{"formula": "RbPt4O8", "sg": "#166", "xc": "DFT-HSE06", "remark": "the magnetic order is undecided", "net magnetic moment [μB/atom]": 0.08}
{"formula": "Zr3O", "sg": "#155", "xc": "DFT-r2SCAN", "width of the hyperbolic range of photon energy [eV]": 0.00, "chroma C*": 2, "lightness L*": 78, "redness a*": 1, "yellowness b*": -1, "least plasma energy over polarisations [eV]": 1.38}
{"formula": "ordered HgGeAs0.5P1.5", "sg": "#5", "xc": "DFT-HSE06", "calculated least direct gap [eV]": 0.50, "density [g/cm³]": 6.43, "energy above competing phases [meV/atom]": 10}
{"formula": "SrCaPt", "sg": "#14", "xc": "DFT-r2SCAN", "shear modulus [GPa]": 16, "Young's modulus [GPa]": 40}
{"formula": "stannite Cu2ZnSiTe4", "sg": "I-42m", "xc": "HSE06 with independent particles, at long wavelengths", "long-wave birefringence by independent particles on HSE06's bands": 0.092, "long-wave refractive index by independent particles on HSE06's bands": 2.96}
{"formula": "zinc sulphide (ZnS)", "sg": "#160", "xc": "B3LYP", "calculated band gap [eV]": 3.39, "measured": "ZnS (phase not stated): band gap = 3.67 eV (bulk)"}
{"formula": "Ta8Ru", "sg": "#139", "xc": "r2SCAN+rVV10", "density [g/cm³]": 16.53, "energy above competing phases [meV/atom]": 7, "cohesive energy [eV/atom]": 8.31, "states at Fermi level [per eV per atom]": 0.92}
{"formula": "Sb4Se3S3", "sg": "P21/m", "xc": "r2SCAN+rVV10 with independent particles and HSE06's gap", "spread of the onset of absorption between polarisations [eV]": 0.29, "electronic permittivity by independent particles": 12.50, "absorption coefficient at 589 nm [per μm]": 7.56}
{"formula": "ordered Mg0.75Zn0.25Te", "sg": "#215", "xc": "Boltzmann equation in the hybrid HSE06", "share of the lattice thermal conductivity that is tunnelling between modes at 300 K by the Boltzmann equation in HSE06 [%]": 1.04, "ratio of the best direction's lattice thermal conductivity to the worst's at 300 K by the Boltzmann equation in HSE06": 1.00, "lattice thermal conductivity in its worst direction at 300 K by the Boltzmann equation in HSE06 [W/(m K)]": 11.39, "mean width of the phonons, as a share of their frequency, at 300 K by the Boltzmann equation in HSE06 [%]": 0.94, "mean lattice thermal conductivity at 300 K by the Boltzmann equation in HSE06 [W/(m K)]": 11.39, "mean lattice thermal conductivity in HSE06 at 300 K in grains of 20 nm [W/(m K)]": 2.31}
{"formula": "Sm2MnTiO6", "sg": "P21/c", "xc": "r2SCAN+U, from the elastic constants", "longitudinal sound speed of a polycrystal [km/s]": 6.36, "shear sound speed of a polycrystal [km/s]": 3.36, "Debye temperature from the elastic constants [K]": 485}
{"formula": "Ca2BiF", "sg": "#63", "xc": "DFT-HSE06", "formation energy [eV/atom]": -2.15}
{"formula": "Y3Ge6N11", "sg": "P4bm", "case": "(201) surface", "xc": "DFT-r2SCAN", "remark": "may be polar", "surface energy [J/m2]": 1.70}